Simulation summary

MACE-MPA-0 (machine-learned potential) run on VSe₂, 2D sheet, constrained to the NbSe₂ lattice finished: lowest q = 0 optical phonon frequency ν_opt (minus sign if imaginary) = 100.7 cm⁻¹
MACE-MPA-0 (machine-learned potential) run on Cr₃Mn₃Ge₂ (P6̄m2, No. 187) finished: formation energy per atom = -0.02 eV per atom
rev-vdW-DF2 run on theta-TaN (P-6m2) finished: lowest q = 0 optical phonon frequency ν_opt (minus sign if imaginary) = 519.3 cm⁻¹
PBE+D3(BJ) run on In3GaSe2S2 (P3m1), -3.6% biaxial strain in the (0001) plane, other dimensions held finished: mean nearest-neighbor separation = 2.515 Å, minimum distance from In to its nearest neighbors = 2.501 Å, largest In–ligand distance in the first coordination shell = 2.758 Å
DFT (PBE) run on bazirite (BaZrSi₃O₉), biaxial ε_∥ = -3%, (0001) plane finished: ε_⊥ (normal to the (0001) plane) = 2.575 %
DFT (PBEsol) run on Mg₂ZnO₃ (C2/m, No. 12) finished: ε_s = 13.8
PET-MAD-S 1.6 (machine-learned potential) run on ordered CdS₀.₅Se₀.₅ (P6₃mc, No. 186) finished: lowest q = 0 optical phonon frequency ν_opt (minus sign if imaginary) = 27.15 cm⁻¹
PET-OMat-S (machine-learned potential) run on ordered Ga₀.₈Al₀.₂As (I4̄, No. 82) finished: Debye temperature Θ_D from the average sound velocity = 329.2 K
PET-OMAD-S (machine-learned potential) run on PbGe (F4̄3m, No. 216) finished: volume per atom = 31.6 Å³ per atom
DFT (PBE) run on ordered PbZr₀.₅Ti₀.₅O₃ (Pmm2, No. 25) finished: largest Pb–ligand distance in the first coordination shell = 2.934 Å
DFT (PBEsol) run on Al₅BN₃P₃ (Cm, No. 8), under 12 GPa finished: volume per atom = 12.0 Å³ per atom
HSE06@PBE run on SnSi3O8 (Cmmm), on the lattice of SnGe3O8 finished: calculated band gap = 3.26 eV
hybrid DFT (HSE06) run on rock-salt ScN (Fm3̄m, No. 225) finished: calculated minimum direct energy gap = 2.013 eV; vs measured: smallest direct gap = 2.1 eV (rock-salt)
PBE+D3(BJ) run on ordered W₀.₂₅Mo₀.₇₅S₁.₅Se₀.₅ (Pm, No. 6), uniaxial strain ε = +1% along [010] (remark: doubtful) finished: electron effective mass = 0.70 mₑ
r2SCAN+rVV10 run on ordered W₀.₅Mo₀.₅Te₀.₅Se₁.₅ (P1, No. 1) finished: lattice parameter along the a axis = 3.360 Å, b-axis lattice constant = 5.811 Å, cell length c = 13.89 Å, D_calc = 8.121 g/cm³, mean nearest-neighbor separation = 2.560 Å, minimum distance from Se to its nearest neighbors = 2.525 Å
DFT (r2SCAN) run on RuIr₃Ni₂Si₃ (P3m1, No. 156), uniaxial strain ε = -2% along [0001] finished: volume per atom = 14.1 Å³ per atom
WC run on Pt (Fm-3m) finished: bulk elastic modulus = 277 GPa; vs measured: bulk modulus = 278.3 GPa (fcc)
MACE-MPA-0 (machine-learned potential) run on Al₆C₃O₂ (R3̄m, No. 166) finished: lowest q = 0 optical phonon frequency ν_opt (minus sign if imaginary) = 85.82 cm⁻¹
DFT (PBE) run on ZrTa₃C₄ (Pmm2, No. 25) finished: D_calc = 11.72 g/cm³, mean nearest-neighbor separation = 2.272 Å, lattice parameter along the a axis = 3.102 Å, b-axis lattice constant = 5.780 Å, cell length c = 5.390 Å, average C-site bond length (10 nearest neighbors) = 2.564 Å
PBE+D3(BJ) run on ordered Cd₀.₅Hg₀.₅Br₂ (P4̄m2, No. 115), biaxial ε_∥ = +1%, (001) plane finished: mean high-frequency relative permittivity = 4.336, directionally averaged long-wavelength refractive index = 2.082
DFT (PBEsol) run on Na3AsTe4 (P-421c) (remark: doubtful: it includes the strain energy of another functional's geometry) finished: formation energy per atom = -0.45 eV per atom
PET-OMat-S (machine-learned potential) run on CaCo₂CO (Fmmm, No. 69) (remark: doubtful: it relaxed to a cell whose proportions differ from the given one's by over 8%) finished: lowest q = 0 optical phonon frequency ν_opt (minus sign if imaginary) = -154.8 cm⁻¹
CHGNet 0.3.0 (machine-learned potential) run on Ba₂TiVS₆ (P3̄m1, No. 164), biaxial ε_∥ = -1.5%, (112̄0) plane finished: strain energy = 1.801 meV atom⁻¹, average of the two in-plane principal stresses (tension taken as positive) = -0.863 GPa
DFT (PBE) run on simple cubic As finished: D(E) averaged from about 0.2 eV below to about 0.2 eV above E_F = 0.438 states/eV per atom, ⟨v_F⟩ = 15.76 10⁵ m/s, G_VRH = 39.50 GPa, isotropic Young's modulus in the Voigt–Reuss–Hill (VRH) scheme = 101.8 GPa, elastic constant C11 = 182.7 GPa, elastic constant C12 = 29.12 GPa; vs measured: As (R-3m): Young's modulus = 39 GPa
DFT (PBE) run on PtPdIr₂Si₄ (Pm, No. 6) finished: volume per atom = 14.8 Å³ per atom
DFT (PBEsol) run on TiMo3Al2C2 (P3m1), +2% uniaxial strain along [0001] finished: calculated band gap = 0.00 eV
GFN1-xTB (tight binding) run on Ga₂Al₂As₃Bi (Pm, No. 6), biaxial ε_∥ = -1.5%, (001) plane finished: strain energy = 3.436 meV atom⁻¹, average of the two in-plane principal stresses (tension taken as positive) = -1.406 GPa
DFT (PBE) run on Cs₂TlNiF₆ (Fm3̄m, No. 225) finished: net magnetic moment μ = 0.10 μB per atom
PET-MAD-S 1.6 (machine-learned potential) run on HfNb₂TaSi₄ (Pmm2, No. 25) (remark: without LO-TO splitting) finished: highest-frequency Γ mode without LO–TO splitting = 392 cm⁻¹
GW (G0W0@PBE) run on LiSrGaP₂ (I4̄m2, No. 119) finished: calculated minimum direct energy gap = 1.414 eV
DFT (PBEsol) run on NbWMo₅ (Fmm2, No. 42) finished: largest W–ligand distance in the first coordination shell = 2.727 Å
PBE+D3(BJ) run on ordered Hf₀.₅Zr₀.₅SSe (Pm, No. 6), uniaxial strain ε = +2.4% along [010] finished: lowest q = 0 optical phonon frequency ν_opt (minus sign if imaginary) = 64.70 cm⁻¹